{"compound": "(010)-oriented PdPtGeSi surface", "space_group": "No. 26", "system": "18.5 Å thick film", "method": "r2SCAN meta-GGA", "remark": "doubtful: it includes the strain energy of another functional's geometry", "γ_surf [J/m²]": 1.85}
{"compound": "(001)-oriented AgBaO₂ surface", "space_group": "No. 63", "system": "8.7 Å thick film", "method": "DFT (PBE)", "γ_surf [J/m²]": 0.37}
{"compound": "(001)-oriented Bi₂In₂Ni₃ surface", "space_group": "No. 12", "system": "10.4 Å thick film", "method": "DFT (PBE)", "γ_surf [J/m²]": 0.69}
{"compound": "(110)-oriented Si₂CGe surface", "space_group": "No. 122", "system": "3.5 Å thick film", "method": "r2SCAN meta-GGA", "γ_surf [J/m²]": 1.04}
{"compound": "(112̄0)-oriented TlBaSiH surface", "space_group": "No. 156", "system": "11.3 Å thick film", "method": "DFT-LDA", "remark": "doubtful: it includes the strain energy of another functional's geometry", "γ_surf [J/m²]": 0.81}
{"compound": "(100)-oriented AlNaGe surface", "space_group": "No. 129", "system": "6.2 Å thick film", "method": "DFT (PBEsol)", "γ_surf [J/m²]": 0.69}
{"compound": "(001)-oriented α-PbF₂ surface", "space_group": "No. 62", "system": "15.7 Å thick film", "method": "DFT (PBE)", "γ_surf [J/m²]": 0.16}
{"compound": "InGa4Sb5", "space_group": "R3m", "system": "(11-20) surface, 4.5 Å film", "method": "DFT (PBE)", "γ_surf [J/m²]": 0.32}